Calculated properties

rev-vdW-DF2 run on bare (100)-oriented copper surface, ordered monolayer of the phosphonic acid C4H11O3P (R-PO(OH)2 → RPO3H* + ½ H2, R = butyl), 5.26 molecules per square nanometre, with 2 in the computational cell (remark: this kind of calculation missed its lab check; such changes were mostly too negative; a proton has passed between the heads, so the equation gives their average form) finished: change in work function on coating = -0.88 eV